HSE06@PBE gives a sheet of WMoS2Se2 (Pm) (1 layer) (remark: doubtful) an electron affinity of 3.84 eV.
vdW-DF-C09 gives β-LuAlB<sub>4</sub> (remark: doubtful: it includes the strain energy of another functional's geometry) an energy of formation of -0.57 eV/atom.
r²SCAN gives the (1 0 0) facet of strontium copper oxide SrCu<sub>2</sub>O<sub>3</sub> (Cmmm) (3.9 Å film) an electron affinity of 4.37 eV.
GGA-PBEsol predicts that a neutral vacant N site (site 2 of 2) in orthorhombic MgGeN<sub>2</sub> (32-atom cell, from the pure elements) has a defect formation energy of 3.24 eV.
PET-OMAD-S+D3(BJ) (machine-learned potential) gives Ga<sub>4</sub>Al<sub>2</sub>PN<sub>5</sub> (C2) a bulk modulus of 165 GPa.
GGA-PBE gives ordered Ge<sub>0.5</sub>Si<sub>0.5</sub>O<sub>2</sub> (Cmmm) (remark: doubtful: it includes the strain energy of another functional's geometry) an energy of formation of -1.99 eV/atom.
rSCAN gives a nanosheet of Mo<sub>4</sub>SeS<sub>3</sub>Te<sub>4</sub> (remark: doubtful: it includes the strain energy of another functional's geometry) an energy of mixing from MoSTe and MoSeTe as such sheets of -2.157 meV/atom.
GGA-PBE predicts that the (0 0 1) facet of monoclinic ZrO<sub>2</sub> (8.0 Å film) has an electron affinity of 3.18 eV. In the lab, ZrO2 (phase not stated) shows an electron affinity of 2.07 eV.